{"formula": "ordered In0.5Sc0.5N", "sg": "P-4m2, #115", "xc": "SCAN", "hole effective mass (harmonic mean over directions) [mₑ]": 1.116}
{"formula": "ordered KO3Br0.5Cl0.5", "sg": "R3m, #160", "xc": "PBEsol", "hole effective mass (harmonic mean over directions) [mₑ]": 1.976}
{"formula": "BiTeF", "sg": "P63mc", "xc": "r2SCAN", "hole effective mass (harmonic mean over directions) [mₑ]": 0.414}
{"formula": "ordered Al0.4Sc0.6N", "sg": "Immm, #71", "xc": "PBEsol", "hole effective mass (harmonic mean over directions) [mₑ]": 0.406}
{"formula": "ordered Ba0.5Sr0.5ZrO3", "sg": "Amm2, #38", "xc": "PBEsol", "remark": "doubtful", "hole effective mass (harmonic mean over directions) [mₑ]": 1.313}
{"formula": "CsPbBrCl2", "sg": "P4/mmm, #123", "case": "-1% equibiaxial strain in (100)", "xc": "r2SCAN", "hole effective mass (harmonic mean over directions) [mₑ]": 0.189, "energy difference ΔE with respect to the unstrained lattice [meV/atom]": 1.743, "direction-averaged in-plane stress σip (positive for tension) [GPa]": -0.636}
{"formula": "demicheleite-(Br) (BiSBr)", "case": "under uniaxial strain of +2.4% in the [010] direction", "xc": "LDA", "hole effective mass (harmonic mean over directions) [mₑ]": 1.115}
{"formula": "Cd4Mn2Se3Te3", "sg": "Pm", "xc": "r2SCAN", "hole effective mass (harmonic mean over directions) [mₑ]": 0.236, "largest single-site spin moment (m_max) [Bohr magnetons]": 4.348}